Q: What does r2SCAN meta-GGA give for an O atom (bonded to 1 In and 3 Zn; 3.12 Å from the defect) at an O vacancy (charge 0; the missing O was bonded to 4 Zn; nearest metals Zn at 1.5 Å, Zn at 1.8 Å, Zn at 1.9 Å, Zn at 2.8 Å and Zn at 3.3 Å) in a-In–Ga–Zn–O with cation ratio In:Ga:Zn = 1:1:4 (remark: such values missed their lab check; a learned potential made the glass; the sign means little, as η is near 1)?
A: The quadrupole coupling C_Q of ¹⁷O is -3.99 MHz and the field-gradient asymmetry η is 0.91.

Q: What does ωB97M-V//r2SCAN+rVV10 give for an inhibitor layer of phenylphosphonic acid (bound by PhPO3H2 + OH* → PC6H6O3* + H2O) on methylated a-SiO2 representing SiOCH, with surface densities of 2.8 nm⁻² for Si-CH3 and 1.4 nm⁻² for OH (1.45 nm² cell) (remark: r2SCAN+rVV10 missed its lab check on layers' densities and losses; another form might fill its gaps; one patch of a glass that a learned potential made; the slab may have a lower form; this layer may not form)?
A: The saturation coverage (until sites run out or further molecules gain over 0.6 eV less than the first) is 0.7 molecules per nm².

Q: What does r2SCAN+rVV10 give for octafluorocyclobutane adsorbed on bare Ge(100), with buckled dimers (p(2×2)) (coverage 0.78 per nm², intact)?
A: The deformation energy of the surface is 0.00 eV, the deformation energy of the adsorbate is 0.01 eV, the interaction energy of the deformed adsorbate and surface is -0.43 eV and the nonlocal dispersion term of the adsorption energy is -0.31 eV.

Q: What does transition-state theory on optB88-vdW//r2SCAN+rVV10 give for Mo(CO)6 adsorbed on a full inhibitor layer of trimethoxy(phenyl)silane (bound by SiPh(OMe)3 → SiC9H13O3* + ½ H2; 1.3 per nm²) on clean Mo(110) surface (1.54 nm² cell) (remark: not checked against measurements; with estimated vibrations)?
A: The Arrhenius activation energy of molecular desorption (250 °C) is 0.97 eV, the log10 of the rate constant of molecular desorption in s⁻¹ (150 °C) is 9.0, the log10 of the rate constant of molecular desorption in s⁻¹ (250 °C) is 11.2 and the log10 of the rate constant of molecular desorption in s⁻¹ (350 °C) is 12.7.

Task: estimate the transition-state theory on r2SCAN+rVV10 result for the reaction O-H* + Ru(tmm)(CO)3 → O-Ru(CO)3(tmm·H)* (Ru(tmm)(CO)3 = tricarbonyl(trimethylenemethane)ruthenium) at a full inhibitor layer of bis(dimethylamino)dimethylsilane (bound by SiMe2(NMe2)2 + H* → SiC4H12N* + C2H7N; 1.7 per nm²), less one molecule per cell, on OH-terminated amorphous HfO2 (6.7 OH nm⁻²) (1.19 nm² cell, gas at 10 Pa) (remark: not checked against measurements; one patch of a glass that a learned potential made; the product can fall back, so it assumes a further step that takes 1 s; with estimated vibrations).
Answer: log10 of the net rate per site in s⁻¹, ignoring competing reactions (150 °C) -10.0, log10 of the net rate per site in s⁻¹, ignoring competing reactions (250 °C) -10.4 and log10 of the net rate per site in s⁻¹, ignoring competing reactions (350 °C) -11.1

Q: What does ωB97M-V//ωB97X-D3(BJ) give for the gas-phase dissociation GaMe(OtBu)⁻ → Ga(OtBu) + CH3⁻ (remark: not checked against measurements)?
A: The dissociation energy at 0 K is 2.26 eV.

Q: What does r2SCAN meta-GGA give for Cl on O's site in amorphous In-Ga-Zn oxide (In:Ga:Zn = 4:2:3) (charge +1, as a chloride ion, with Cl bonded to In at 2.46 Å, In at 2.74 Å) (remark: a learned potential made the glass)?
A: The highest harmonic wavenumber of the defect's atoms, with the host held is 268 cm-1 and the Bader charge of that Cl is -0.66 e.

Q: What does r2SCAN ΔSCF on HSE06 geometries give for a Si atom (bonded to 1 F at 1.59 Å and 3 C at 1.84 to 1.89 Å; bonded to the added F; 0.4 Å into the 4H-SiC from the interface) at a Si dangling bond (backed by three C) with added F (charge 0; 0.3 Å into the amorphous SiO2 from the interface) in a stack of SiO2 on 4H-SiC(1-100) (remark: atoms' shifts narrowly missed their lab check; one small model of the interface; the frozen core made Si's shifts 12% too large in test molecules)?
A: The core-level Si 2p binding-energy shift (relative to the mean line inside the 4H-SiC without the defect) is 0.65 eV.